When CH3CH2CH2/Ru(0001) is calculated with rev-vdW-DF2 (remark: this method missed its lab check), the E_f (vs. CH4(g), H2(g)) is 1.28 eV.
When Mo((CH3)3CN)(N(CH3)2)2 adsorbed on Mo(111) is calculated with r2SCAN+rVV10//rev-vdW-DF2 (remark: the same calculation in rev-vdW-DF2 missed its lab check), the formation energy taking Mo(s), CH4(g), NH3(g) and H2(g) as the reference states is 3.20 eV.
We ran DD-PBE0 on oxygen interstitial defect in amorphous In-Ga-Zn oxide of metal composition In:Ga:Zn = 2:1:3 (at a site where it rests at charge 0 as a peroxide ion, with O bonded to Zn at 2.14 Å, In at 2.27 Å, In at 2.34 Å, and O bonded to Zn at 2.06 Å, Zn at 2.07 Å, Ga at 2.23 Å, Fermi level at the conduction band minimum, against ½O2) (remark: a learned potential made the glass; not checked against measurements, and a related check on crystals missed; one site in one model) and found that its energy of formation for charge state 0 is 0.02 eV.
We ran DFT-r2SCAN on the Al adatom on fcc Al(100) (ideal cut) (remark: not checked against measurements) and found that its energy of formation relative to the bulk is 0.48 eV.
We ran rev-vdW-DF2 on CHNCH2CH2N on Al/Ni-terminated NiAl(110) (remark: this method missed its lab check) and found that its formation energy relative to CH4(g), NH3(g) and H2(g) is 3.44 eV.
We ran rev-vdW-DF2 on atomically adsorbed hydrogen on SiCl-covered CoSi2(111) (Si-terminated, initial SiCl coverage 5.4/nm²) (lateral cell area: 1.12 nm²) (remark: this method missed its lab check on clean surfaces) and found that its formation energy E_f with respect to gaseous H2 is -0.17 eV and its adsorption energy penalty vs. the clean surface (positive = weaker binding) is 0.18 eV.
When interstitial H near the interface of pseudomorphic Si on Si0.75Ge0.25(001) (1.3 Å into the Si from interface 1, bonded to 2 Si at charge +1, bonded to 1 Si at charge -1, Fermi level at the VBM of Si0.75Ge0.25, against H2 molecules) is calculated with HISS (remark: one site in one model; not checked against measurements), the formation energy for a defect charge of +1 is 0.85 eV, the formation energy for a defect charge of 0 is 1.79 eV and the formation energy for a defect charge of -1 is 2.52 eV.
We ran RPBE//rev-vdW-DF2 on Zr(CH2)(CH3)Cp2 adsorbed on Si-terminated ZrSi2(021) (axes c < a < b) (remark: the same calculation in rev-vdW-DF2 missed its lab check) and found that its formation energy E_f with respect to solid zirconium and gaseous CH4 and H2 is 12.47 eV.
When an O2_i molecule in a-In-Ga-Zn-O at an In:Ga:Zn atomic ratio of 1:3:6 (site: beside a void, species at charge 0: triplet O2, metal bonds: Zn at 2.43 Å for one O and none for the other, Fermi level: CBM, reference: O2 gas) is calculated with DFT-r2SCAN (remark: a learned potential made the glass; not checked against measurements, and a related check on crystals missed; without dispersion; one site in one model), the energy of formation for charge state 0 is 0.50 eV, the energy of formation for charge state -1 is -0.14 eV and the energy of formation for charge state -2 is -0.18 eV.
We ran r2SCAN+rVV10//rev-vdW-DF2 on CH3C(CH3)OH/Ir(111) (remark: the same calculation in rev-vdW-DF2 missed its lab check) and found that its formation energy relative to CH4(g), H2O(g) and H2(g) is 1.61 eV.
We ran HISS on F_O in amorphous In-Ga-Zn-O (In:Ga:Zn = 1:4:1) (site: O, original coordination: 3 Ga (1.83, 1.87, 1.97 Å), Fermi level: CBM, reference states: ½F2 and ½O2) (remark: a learned potential made the glass; not checked against measurements; one site in one model) and found that its energy of formation for charge state +1 is 0.35 eV.
When CH3C(CH2)CH2(ads) on β-Mo2N(001) (Mo/N-term.) is calculated with r2SCAN+rVV10//rev-vdW-DF2 (remark: the same calculation in rev-vdW-DF2 missed its lab check), the E_f (vs. CH4(g), H2(g)) is 2.16 eV.